[transition-state theory on optB88-vdW//r²SCAN+rVV10] clean Ru(0001) surface, isopropoxodimethylaluminium adsorbed on a full inhibitor layer of (dimethylamino)trimethylsilane (bound by SiMe3(NMe2) → SiC5H14N* + ½ H2; 1.9 per nm²), 1.57 nm² cell, gas at 10 Pa (remark: not checked against measurements; the inhibitors move aside, over an unknown barrier; with estimated vibrations): base-10 logarithm of the equilibrium fractional coverage of the intact adsorbate at 250 °C, without reactions = -4.4
[transition-state theory on rev-vdW-DF2//r²SCAN+rVV10] amorphous SiO2 with 4.1 OH per nm², carrying the product of O-H* + Ru(PhEt)(Et-chd) → O-Ru(PhEt)(Et-chd·H)*, H2 adsorbed, 1.45 nm² cell, gas at 10 Pa (remark: not checked against measurements; one patch of a glass that a learned potential made; the precursor's own reaction is doubtful; the slab has a lower form): base-10 logarithm of the equilibrium fractional coverage of the intact adsorbate at 250 °C, without reactions = -8.0
[transition-state theory on HSE06-D3(BJ)//r²SCAN+rVV10] a-Si3N4 surface bearing 4.3 NH2 groups and 4.3 NH groups per nm², MoCl5 adsorbed on a full inhibitor layer of CF3COOH (bound by CF3COOH + NH2* → C2O2F3* + NH3; 3.4 per nm²), less one molecule per cell,, 1.16 nm² cell, gas at 10 Pa (remark: not checked against measurements; one patch of a glass that a learned potential made; the slab has a lower form; with estimated vibrations): base-10 logarithm of the equilibrium fractional coverage of the intact adsorbate at 400 °C, without reactions = -5.5
[transition-state theory on r²SCAN+rVV10] amorphous HfO2 with 6.7 OH/nm², tetrakis(ethylmethylamido)hafnium adsorbed on a full inhibitor layer of trimethoxy(propyl)silane (bound by Si(nPr)(OMe)3 + H* → SiC5H13O2* + CH4O; 2.5 per nm²), less one molecule per cell,, 1.19 nm² cell, gas at 10 Pa (remark: not checked against measurements; crowded by its periodic images; one patch of a glass that a learned potential made; with estimated vibrations): base-10 logarithm of the equilibrium fractional coverage of the intact adsorbate at 250 °C, without reactions = -8.0
[transition-state theory on rev-vdW-DF2//r²SCAN+rVV10] clean W(110) surface, tetrakis(dimethylamido)hafnium adsorbed on a full inhibitor layer of butyl(dimethylamino)dimethylsilane (bound by SiMe2(nBu)(NMe2) → SiC8H20N* + ½ H2; 2.0 per nm²), less one molecule per cell,, 1.48 nm² cell, gas at 10 Pa (remark: not checked against measurements; with estimated vibrations): base-10 logarithm of the equilibrium fractional coverage of the intact adsorbate at 250 °C, without reactions = -9.2
[transition-state theory on rev-vdW-DF2//r²SCAN+rVV10] pristine (100) surface of TiN, tricarbonyl(cycloheptatriene)molybdenum adsorbed, 1.16 nm² cell, gas at 10 Pa (remark: not checked against measurements; the adsorbed molecule has a nearly broken bond): base-10 logarithm of the equilibrium fractional coverage of the intact adsorbate at 250 °C, without reactions = 0.0
[transition-state theory on rev-vdW-DF2//r²SCAN+rVV10] clean Mo(110) surface, bis(ethylcyclopentadienyl)ruthenium adsorbed on a full inhibitor layer of 3-hexyne (bound by hexyne → C6H9* + ½ H2; 3.3 per nm²), less one molecule per cell,, 1.54 nm² cell, gas at 10 Pa (remark: not checked against measurements; with estimated vibrations): base-10 logarithm of the equilibrium fractional coverage of the intact adsorbate at 250 °C, without reactions = -9.3
[transition-state theory on optB88-vdW//r²SCAN+rVV10] amorphous Al2O3 with 7.2 OH per nm², Mo(CO)6 adsorbed on a full inhibitor layer of aniline (bound by aniline + OH* → C6H6N* + H2O; 4.5 per nm²), less one molecule per cell,, 1.11 nm² cell, gas at 10 Pa (remark: not checked against measurements; one patch of a glass that a learned potential made; the slab has a lower form; with estimated vibrations): base-10 logarithm of the equilibrium fractional coverage of the intact adsorbate at 250 °C, without reactions = -7.4
[transition-state theory on r²SCAN+rVV10] bare Cu(111), methoxo(methyl)bis(methylcyclopentadienyl)hafnium adsorbed on a full inhibitor layer of ethanol (bound by EtOH → C2H5O* + ½ H2; 4.7 per nm²), 1.48 nm² cell, gas at 10 Pa (remark: not checked against measurements; with estimated vibrations): base-10 logarithm of the equilibrium fractional coverage of the intact adsorbate at 250 °C, without reactions = -9.6
[transition-state theory on ωB97M-V//r²SCAN+rVV10] amorphous Ta2O5 with 4.7 OH/nm², (1-ethyl-1,4-cyclohexadiene)(ethylbenzene)ruthenium adsorbed, 1.27 nm² cell, gas at 10 Pa (remark: not checked against measurements; one patch of a glass that a learned potential made; the slab has a lower form): base-10 logarithm of the equilibrium fractional coverage of the intact adsorbate at 250 °C, without reactions = -0.4